Simulation summary

[DFT-r2SCAN] cassiterite (stannic oxide), Zn atom occupying a Sn lattice site paired with a Sb atom occupying a Sn lattice site, charge -1: O Bader charge averaged over 2 atoms located 1.3 Å from the center of the defect = -1.27 e, O Bader charge averaged over 4 atoms located 2.6 Å from the center of the defect = -1.27 e, O Bader charge averaged over 2 atoms located 3.4 Å from the center of the defect = -1.29 e, O Bader charge averaged over 2 atoms located 3.5 Å from the center of the defect = -1.28 e, O Bader charge averaged over 2 atoms located 3.9 Å from the center of the defect = -1.29 e, atoms-in-molecules (AIM) charge of one tin atom 4.6 Å from the defect's center = 2.57 e
[PBEsol on HSE06 geometries] SiO2 on the Si3N4 substrate in model 2, Si dangling bond (backed by three N) (charge -1; 2.3 Å into the amorphous Si3N4 from the interface; nearest its centre are Si at 0.0 Å, N at 1.9 Å and N at 1.9 Å) in a stack (remark: atoms' shifts narrowly missed their lab check; one small model of the interface): initial-state N 1s BE with the defect minus that without it, for one atom 3.3 Å from the defect center = -0.65 eV, initial-state Si 2p BE with the defect minus that without it, for one atom 3.4 Å from the defect center = -0.80 eV, initial-state N 1s BE with the defect minus that without it, for one atom 3.4 Å from the defect center = -0.67 eV, initial-state O 1s BE with the defect minus that without it, for one atom 3.4 Å from the defect center = -0.64 eV, initial-state N 1s BE with the defect minus that without it, for one atom 3.7 Å from the defect center = -0.61 eV, defect-induced N 1s core-level binding energy shift (initial-state approximation, single atom at 4.0 Å from the defect centre, lower-valued of 2 groups there) = -0.53 eV
[ωB97M-V//PBE0-D3(BJ)] the gas-phase reaction PtF6 → PtF5 + F (remark: not checked against measurements; spin-orbit coupling is treated only roughly): reaction enthalpy at 298 K = 183.4 kJ/mol
[r2SCAN+rVV10] HfO2:Ba (Pca2₁, 3.12% cation-site substitution, 1.56% of O sites vacant for charge balance), (111) film at +2% biaxial strain, one quasi-random Hf31BaO63 cell, uniform polarization reversal through the tetragonal structure (remark: not checked against measurements; the tetragonal structure is no minimum here, so the path may pass by others): switching barrier Eb = 59.3 meV per formula unit, energy of the switched state relative to the initial state, with the dopant sites unchanged = 36.6 meV per formula unit, spontaneous polarization Ps (half the switched charge along c) = 42.8 μC/cm2, spontaneous polarisation normal to the film surface, Ps,⊥ = 24.3 μC/cm2
[r2SCAN+rVV10] a shorted capacitor of tetragonal (P4mm) PbZr0.5Ti0.5O3 (001) between SrO-ended SrNbO3(001) electrodes, 17 cation planes thick, ending in (Zr,Ti)O2, ordered alloy, cubic perovskite SrNbO3 strained to fit the film, abrupt single-domain model (remark: not checked against measurements; sensitive to the k-mesh; carriers spilled into the film in r2SCAN+rVV10, so barriers and fields reflect a pinned band edge, not the interface): Ez in the film (+z along the out-of-plane polarization) = -2.6 MV/cm
[r2SCAN-D4//ωB97X-D3(BJ)] electron-induced dipolar dissociation of gaseous TaO(OH)2 into TaO(OH)⁺ and OH⁻ (remark: not checked against measurements): minimum energy thermochemically required for the reaction at 0 K = 11.44 eV
[HSE06 ΔSCF on r2SCAN+rVV10 geometries] low-cristobalite SiO2 (101) facet terminated by single silanols at 4.9/nm², C atom (in a molecule with no bond to the surface; bonded to 3 F and C; one of 2 alike) of intact adsorbed hexafluoroacetylacetone (enol), coverage 0.61 per nm² (remark: not checked against measurements): C 1s core-electron binding energy shift (ΔCEBE) relative to isolated Hhfac (C attached to 3 F and C, bonds to non-H atoms of 1.32, 1.34, 1.35 and 1.54 Å) = 0.03 eV
[rev-vdW-DF2] Al(CH3CH(CH2)CH3)2(Me-amd)(ads) on RhAl(110) (Al/Rh termination), Me-amd: N,N'-dimethylacetamidinate: nearest surface Rh distance from adsorbate Al = 2.56 Å, shortest bond between an Al atom of the adsorbate and an Al atom of the surface = 2.87 Å, nearest surface Rh distance from adsorbate H = 2.01 Å, nearest surface Rh distance from adsorbate N = 2.31 Å, nearest surface Al distance from adsorbate N = 1.99 Å, longest Al–C bond in the adsorbed species = 2.06 Å
[r2SCAN+rVV10] clean (111) surface of iridium, surface Ir atom (bonded to 9 Ir, and to C of the adsorbate; 0.1 Å above the adsorbate-free surface's top heavy atom; one of 2 alike) beside intact adsorbed C2H2, coverage 0.98 per nm²: shortest Ir–Ir bond length = 2.67 Å, Ir-Ir bond length (max) = 2.79 Å, distance from surface Ir to the bonded C atom of the adsorbate = 2.02 Å
[r2SCAN+rVV10 on r2SCAN geometries] excess Mg atom in non-crystalline Al2O3, mean over cells' lowest sites (remark: not checked against measurements; a learned potential made the glass; charge or spin leaves the guest in some cells; a charge between them is left out, as it didn't stay on the guest): ε(2+/0) − Ev = 3.51 eV
[r2SCAN+rVV10] bare (100) face of TiN, reaction Ru(tmm)(CO)3 → Ru(tmm)(CO)2* + CO* (Ru(tmm)(CO)3 = tricarbonyl(trimethylenemethane)ruthenium) at a full inhibitor layer of trimethoxy(propyl)silane (bound by Si(nPr)(OMe)3 → SiC5H13O2* + CH3O*; 1.7 per nm²), less one molecule per cell,, 1.78 nm² cell: r‡(Ru–C) for the reacting atoms = 2.90 Å, r‡(C–Ti) for the reacting atoms = 2.25 Å
[DFT-r2SCAN] AlSb in F-43m, perfect 60° dislocation, Burgers vector 1/2⟨110⟩, line along ⟨110⟩, glide plane (111), core structure: glide set, with a 5/7 ring and a single period, dipole array with cores 21 Å apart (remark: not checked against measurements): average dislocation energy per unit length for the aluminum and antimony cores, core and elastic terms included = 0.821 eV/Å, Kb²/4π = 0.384 eV/Å, volume change per unit dislocation length, Al/Sb core average = 0.5 Å³/Å
[r2SCAN+rVV10] wurtzite GaN with In on 16.7% of the cation sites, stress-free, one quasi-random Ga40In8N48 cell: average Born effective charge of Ga perpendicular to the c axis = 2.66 e, average Born effective charge of Ga along the c axis = 2.79 e, average Born effective charge of In perpendicular to the c axis = 2.76 e, average Born effective charge of In along the c axis = 2.95 e, average Born effective charge of N perpendicular to the c axis = -2.68 e, average Born effective charge of N along the c axis = -2.82 e
[HSE06 on r2SCAN geometries] a-InGaZnO4 cooled at a rate of 3 × 10¹² K/s, In atom (bonded to 6 O; 3.99 Å from the defect) at an O vacancy holding one H (charge +1; as H on metal; the missing O was bonded to 2 Ga and 2 Zn; nearest metals Zn at 1.6 Å, Zn at 2.2 Å, Ga at 2.3 Å, Ga at 2.6 Å and Ga at 3.5 Å) (remark: such values missed their lab check, which had only other elements; a learned potential made the glass): ¹¹⁵In quadrupole coupling C_Q (eQV_zz/h) = 231 MHz
[RPBE//rev-vdW-DF2] SiHI2(ads) → SiI2(ads) + H(ads) on hexagonal MoSi2(10-11) (Si termination) (remark: the surface itself rearranges; an adsorbate has partly split; the saddle has no imaginary mode on a rigid slab; the barrier may be too low, as DFT didn't follow the whole path): activation energy from the adsorbed reactant = 0.08 eV
[B2GP-PLYP-D3(BJ)//ωB97X-D3(BJ)] gas-phase dissociation SiCl2(SMe) → SiCl(SMe) + Cl (remark: not checked against measurements): energy required to break the bond at T = 0 K = 2.82 eV